formula & symmetry & method & reflectance (450 nm) [%] & reflectance (550 nm) [%] & reflectance (633 nm) [%] & reflectance (650 nm) [%] \\
\hline
intermetallic Sc3Mg2Pt3 & P63/mcm & r2SCAN & 44 & 54 & 60 & 61 \\
nickel tin germanide (Ni6SnGe) & P-6m2 & r2SCAN & 49 & 59 & 60 & 60 \\
intermetallic PdPtAuIn & Pmmm & r2SCAN & 54 & 62 & 64 & 65 \\
intermetallic Mg2RhZn & Cmcm & r2SCAN & 48 & 54 & 53 & 53 \\